First-principles data

Sr2NiO3Cl (P4/nmm), (100)-oriented surface, 9.5-Å-thick slab / r2SCAN+rVV10 / net magnetic moment 0.14 μB per atom